Cu3Ti-type Cu<sub>3</sub>Sn; r2SCAN; mass per unit volume 9.16 g/cm3; energy above the lowest-energy combination of other phases 32 meV/atom; cohesive energy (E<sub>coh</sub>) 3.70 eV per atom; density of states at the Fermi energy 0.26 per eV per atom [experiment: density = 8.9 g/cm³ (orthorhombic Cu3Ti type)]
Cu<sub>4</sub>Au<sub>3</sub>Al (No. 71); r2SCAN; theoretical E<sub>gap</sub> 0.00 eV
Y<sub>2</sub>Cu<sub>2</sub>Zn (No. 71), (0 0 1) facet; RPBE; ΔE_H (RPBE) -0.49 eV; OH adsorption energy using the revised PBE functional of Hammer, Hansen and Nørskov -2.11 eV; energy of adsorption of H minus that of OH using the Hammer–Hansen–Nørskov revised PBE (RPBE) functional 1.62 eV
Y<sub>6</sub>Ni<sub>2</sub>Cu (No. 71); r2SCAN+rVV10; magnetic moment 0.00 Bohr magnetons per atom
CaZn2P2 (P-3m1); HSE06; theoretical E<sub>g</sub> (direct) 1.97 eV
MnCo<sub>5</sub>Ge<sub>3</sub> (No. 193), (10-10) facet; r2SCAN; r2SCAN energy change on adsorption of CO<sub>2</sub> without dissociation -0.12 eV
YNi<sub>27</sub>Si<sub>26</sub> (No. 221); r2SCAN; mass per unit volume 6.53 g/cm3; energy above the lowest-energy combination of other phases 282 meV/atom; cohesive energy (E<sub>coh</sub>) 4.88 eV per atom; density of states at the Fermi energy 0.31 per eV per atom
B32 LiCd, (1 1 1) facet; r2SCAN; energy of hydrogen adsorption with the regularized-restored SCAN (r²SCAN) functional 0.16 eV; energy of sulfur adsorption with the regularized-restored SCAN (r²SCAN) functional -1.78 eV; hydrogen adsorption energy minus sulfur adsorption energy with the r2SCAN meta-GGA functional 1.94 eV
iron arsenic sulfide (No. 14); r2SCAN; ΔE<sub>f</sub> -0.36 eV per atom
Mn<sub>3</sub>Co<sub>4</sub>Si (No. 229), (1 1 0) facet, slab: large; r2SCAN; energy of oxygen adsorption with the regularized-restored SCAN (r²SCAN) functional -1.085 eV
Fe<sub>3</sub>Ni<sub>8</sub> (No. 12); r2SCAN; mean formation energy of a set of vacancies 1.60 eV
Ni7PdSi8 (P-1), dilute B solute; r2SCAN; ΔH<sub>sol</sub>(B on Si site) 1.15 eV; solution energy of B on the Si site at saturation 1.18 eV; change in supercell volume on replacing one silicon atom with boron -6.8 Å^3
MnNi<sub>4</sub> (No. 87), (2 3 1) facet; r2SCAN; surface formation energy 2.22 J m⁻²
BeGeAsP (No. 9), (1 0 -1) facet; r2SCAN+rVV10 (remark: may be polar); surface formation energy 1.30 J m⁻²
Rb<sub>2</sub>V<sub>3</sub>O<sub>8</sub> (No. 100); r2SCAN+U+rVV10; shear modulus G 23 GPa; Young's modulus (Y) 59 GPa
Sc2Zr3N4 (C2/m); r2SCAN; B<sub>0</sub> 198 GPa
Li3PS4 (Pmn21); r2SCAN+rVV10; mass per unit volume 1.93 g/cm3; energy above the lowest-energy combination of other phases -16 meV/atom; cohesive energy (E<sub>coh</sub>) 3.67 eV per atom
CaTiAs<sub>2</sub> (No. 166); r2SCAN; ΔE<sub>f</sub> -1.19 eV per atom
Ba<sub>5</sub>ScO<sub>6</sub> (No. 12), (0 2 1) facet; r2SCAN; surface formation energy 0.42 J m⁻²
RaNb<sub>2</sub>O<sub>6</sub> (No. 14), (0 0 1) facet; r2SCAN; E<sub>vac</sub> − E<sub>VBM</sub> 5.73 eV
ErIrP (No. 62); r2SCAN; B<sub>0</sub> 178 GPa
Ni3B (Pnma), interstitial O; r2SCAN; O binding energy (one added atom) -0.39 eV; V(host + one O atom) − V(host) 8.6 Å^3; net cell magnetic moment change ΔM for one added O atom 0.00 Bohr magnetons
CuGe12Si16P3 (P1), interstitial F; the study of a defect in HSE06 (with r2SCAN's lattice and size correction); defect acceptor charge transition level (CTL) relative to E<sub>V</sub> from the HSE06 hybrid functional 0.14 eV; HSE06 trap depth of the deepest defect level, relative to the nearest band edge 0.14 eV
Ca<sub>3</sub>MoO<sub>6</sub> (No. 14); HSEsol; magnetic moment 0.00 Bohr magnetons per atom
MgNiO<sub>2</sub> (No. 123); r2SCAN+U; B<sub>0</sub> 189 GPa
Cu<sub>2</sub>HgSnSe<sub>3</sub>S (No. 8), bromine interstitial defect; the study of a defect (r2SCAN, against HSE06's band edges); defect formation energy at mid-gap under the most favorable growth conditions 2.54 eV; ΔE<sub>f</sub> of the interstitial (E<sub>F</sub> at mid-gap, μ of the pure element) 1.46 eV
CaPd<sub>5</sub>Ge<sub>2</sub> (No. 71), (1 0 3) facet; RPBE; ΔE_H (RPBE) -0.31 eV
Pt<sub>2</sub>TiSi (No. 63), (1 1 2) facet; r2SCAN; energy of fluorine adsorption with the regularized-restored SCAN (r²SCAN) functional -1.709 eV
SrLa<sub>2</sub>WO<sub>7</sub> (No. 14); r2SCAN+rVV10; shear modulus G 56 GPa; Young's modulus (Y) 144 GPa
Sr<sub>17</sub>Cu<sub>18</sub>ZnP<sub>18</sub> (No. 5), (0 1 0) facet; r2SCAN; surface formation energy 0.91 J m⁻²
CsBi<sub>2</sub>CuS<sub>4</sub> (No. 36); r2SCAN+rVV10; magnetic moment 0.00 Bohr magnetons per atom
Ba<sub>7</sub>W<sub>4</sub>O<sub>19</sub> (No. 12); r2SCAN; B<sub>0</sub> 94 GPa